ordered Zn₀.₅Cd₀.₅Se (space group P3m1) by DFT (PBE) -> enthalpy of formation -0.64 eV per atom
HfSSe (space group P3m1) by rev-vdW-DF2 -> enthalpy of formation -1.61 eV per atom
TiMoN₂ (space group P6̄m2) by DFT-LDA -> enthalpy of formation -1.39 eV per atom
InGaPBi (space group P3m1) by PET-MAD-S 1.6 (machine-learned potential) -> enthalpy of formation -0.04 eV per atom
ordered Ge₀.₅Sn₀.₂₅Si₀.₂₅O₂ (space group P1), superlattice, 2/2 stacking by MS2 (remark: doubtful: it includes the strain energy of another functional's geometry) -> enthalpy of formation -1.98 eV per atom
LiAgF2 (space group P63/mmc) by r2SCAN meta-GGA (remark: doubtful: it includes the strain energy of another functional's geometry) -> enthalpy of formation -2.12 eV per atom
PtNiCu (space group P3m1) by DFT (PBEsol) -> enthalpy of formation -0.01 eV per atom
TiTaRu₂ (space group P4/mmm) by DFT (PBE) -> enthalpy of formation -0.53 eV per atom
ScGe₂SbS₅, ultrathin sheet by DFT-LDA (remark: doubtful: it includes the strain energy of another functional's geometry) -> enthalpy of formation -0.86 eV per atom
BaLaAl₂Si₂ (space group P6mm), superlattice, 1/1 stacking by PW91 (remark: doubtful: it includes the strain energy of another functional's geometry) -> enthalpy of formation -0.44 eV per atom
Bi2Te3, sheet by r2SCAN+D3(BJ) (remark: doubtful: it includes the strain energy of another functional's geometry) -> enthalpy of formation -0.20 eV per atom
LiCuClBr (space group Pm), 1 + 1 superlattice by rSCAN (remark: doubtful: it includes the strain energy of another functional's geometry) -> enthalpy of formation -1.22 eV per atom
CdNiS₂ (space group P3m1) by AM05 (remark: doubtful: it includes the strain energy of another functional's geometry) -> enthalpy of formation -0.24 eV per atom
Sr6SnGeO2 (space group P4/mmm), 1 + 1 superlattice by PBE+D3 -> enthalpy of formation -1.50 eV per atom
In2AlBN4 (space group P3m1), 1 + 1 superlattice by r2SCAN meta-GGA (remark: doubtful: it includes the strain energy of another functional's geometry) -> enthalpy of formation -0.28 eV per atom
HfTiMo₂CN₃ (space group P3m1), superlattice, 2/2 stacking by DFT (PBEsol) -> enthalpy of formation -0.85 eV per atom
Mo₂Co₃Pt₃ (space group P4̄m2) by DFT (PBEsol) (remark: doubtful: it includes the strain energy of another functional's geometry) -> enthalpy of formation -0.04 eV per atom
MnCrRhCo (space group P4/nmm), superlattice, 1/1 stacking by RPBE (remark: doubtful: it includes the strain energy of another functional's geometry) -> enthalpy of formation 0.03 eV per atom
AlGaCO (space group P3m1), superlattice, 3/3 stacking by MACE-MPA-0 (machine-learned potential) -> enthalpy of formation -0.89 eV per atom
ordered MoTe₀.₅S₀.₅Se (space group R3m), superlattice, 2/2 stacking by PBE+D3(BJ) -> enthalpy of formation -0.62 eV per atom
YInCl₂, ultrathin sheet by PET-OMat-S (machine-learned potential) (remark: doubtful: it includes the strain energy of another functional's geometry) -> enthalpy of formation -1.25 eV per atom
NiVPt (space group P4/nmm), superlattice, 1/1 stacking by MACE-MPA-0 (machine-learned potential) -> enthalpy of formation 0.16 eV per atom
Ti₂W₂CN (space group Imm2) by DFT (PBE) -> enthalpy of formation -0.56 eV per atom
Cu4CoNiSn2 (space group C2/m), 2 + 2 superlattice by SevenNet-0 (machine-learned potential) -> enthalpy of formation -0.02 eV per atom